Simulation summary

DFT-HSE06 predicts that Zr_In (site 2 of 2) in Zn₃In₂Se₆ in #146 (site fraction 1/6) has a computed max. energy gap near E_F of 1.689 eV, a computed energy separation between the highest filled and lowest empty states of 0.000 eV, a M_tot per cell of 1 Bohr magnetons and a largest local spin magnetic moment μ_spin of 0.336 Bohr magnetons.
r²SCAN+SOC predicts that Au substituting for V in orthorhombic CaVO3 in Pnma (1 in 8) has a density of states within about 0.4 eV of the Fermi energy of 0.307 states/eV per atom.
DFT-r2SCAN predicts that Ca substituting for Hg in stannite Cu2HgGeS4 in I-42m (1 in 4) has a substitution energy of -3.7 eV.
DFT-r2SCAN predicts that the NiWO₄(001) surface in #14 (film 7.5 angstroms in thickness) (remark: doubtful: the cell's symmetry or starting geometry may have kept it from a lower structure) has an electron affinity (EA) of 5.1 eV.
DFT (LDA) predicts that the Ni₅Zn₂As(100) surface in #139 (film 7.2 angstroms in thickness) (remark: doubtful) has a density of states within about 0.2 eV of the Fermi energy of 0.875 states/eV per atom.
WC predicts that ZrNbSb in #69 has a density of states within about 0.4 eV of the Fermi energy of 0.567 states/eV per atom.
rev-vdW-DF2 gives Bi₂In₂STe₅ in #10 a formation energy per atom of -0.2 eV atom⁻¹.
DFT-PBEsol predicts that neutral V_Ru in RuNi₂Cu in #187 (36-atom cell, μ_i = μ_i(pure element)) (remark: doubtful) has an energy of formation of 1.4 eV.
PBEsol+D3(BJ) predicts that neutral V_Mg in KLiMgO₂ in #12 (30-site supercell) has a computed max. energy gap near E_F of 3.358 eV and a computed energy separation between the highest filled and lowest empty states of 0.000 eV.
DFT-r2SCAN predicts that the Mg₂ZnSSe₂(100) surface in #36 (film 12.3 angstroms in thickness) has a computed E_g (direct) of 3.253 eV.
AM05 predicts that La3Ir2 in R-3 has a density of states within about 0.4 eV of the Fermi energy of 0.793 states/eV per atom.
OFR2 gives Ga_Si in Co₂HfSi₂ in #139 (site fraction 1/10) a density of states within about 0.4 eV of the Fermi energy of 0.534 states/eV per atom.
DFT-PBEsol gives BaLaSi₂ in #63 an atomic volume of 28 Å3/atom.
rMS-RPBEl gives a (100) film of TaVMo (about 8 Å thick (on the ordered crystal's own axes)) a workfunction of 3.7 eV.
DFT (LDA) gives the (100) surface of Sc4Bi2O in I4/mmm (8.6 Å film) (remark: doubtful: it includes the strain energy of another functional's geometry) a surface energy σ of 1.2 J m⁻².
PET-OMat-S (machine-learned potential) gives a neutral Ti vacancy (next to 6 Co and 2 Ti) in Ti4Co3 in R-3 (28-atom cell, Ti-rich) an energy of formation of 1.3 eV.